Calculated properties

When KAlSb4 (Pnma) is calculated with r²SCAN+rVV10, the shear modulus μ is 18 GPa and the Young's modulus E is 44 GPa.
When Cd2ZnS3 (Cmc2_1) is calculated with r2SCAN, the shear modulus μ is 22 GPa and the Young's modulus E is 59 GPa.
When SmMnSbO (P4/nmm) is calculated with r2SCAN, the shear modulus μ is 37 GPa and the Young's modulus E is 93 GPa.
We ran r²SCAN+U on KMnPO4 (P-1) and found that its shear modulus μ is 17 GPa and its Young's modulus E is 44 GPa.
When Nb3Co2Si (Fd-3m) is calculated with r2SCAN, the shear modulus μ is 61 GPa and the Young's modulus E is 166 GPa.
When HfV2O6 (Pbcn) is calculated with r²SCAN+U, the shear modulus μ is 99 GPa and the Young's modulus E is 261 GPa.
We ran r²SCAN+U on SrTiV3O10 (P-1) and found that its shear modulus μ is 45 GPa and its Young's modulus E is 117 GPa.
We ran r²SCAN+rVV10 on Y3Pd2 (R-3) and found that its shear modulus μ is 10 GPa and its Young's modulus E is 28 GPa.